PBEsol run on TiN (titanium nitride) in #225, step B, running along a close-packed row and exposing a triangular microfacet, on the titanium-terminated (111) surface, (331) vicinal, 6.0 Å terraces, step height 1 layer, no reconstruction, 2nd-lowest-energy edge termination (PBEsol, midpoint μ), min. CN = 2 at Ti, N deficit 0.33 atoms/period vs bulk + terraces (remark: such dipoles came out smaller than the few measured ones) finished: step dipole moment per repeat unit (positive when it reduces the work function) = 0.483 D